Simulation summary

Mg3SSe2 (space group Imm2)
functional: SevenNet-l3i5 (machine-learned potential)
frequency of the lowest Γ-point optical mode (negative values denote imaginary frequencies): 73.19 cm⁻¹

rhombohedral ScIn3O6 (space group R3, no. 146)
functional: SevenNet-0+D3(BJ) (machine-learned potential)
frequency of the lowest Γ-point optical mode (negative values denote imaginary frequencies): 124.8 cm⁻¹

monoclinic Hf3Ti2WN6 (space group Pm, no. 6)
functional: PET-OMat-S (machine-learned potential)
frequency of the lowest Γ-point optical mode (negative values denote imaginary frequencies): 90.25 cm⁻¹

monoclinic YSc4N5 (space group C2/m, no. 12)
functional: GGA-PBEsol
frequency of the lowest Γ-point optical mode (negative values denote imaginary frequencies): 182.3 cm⁻¹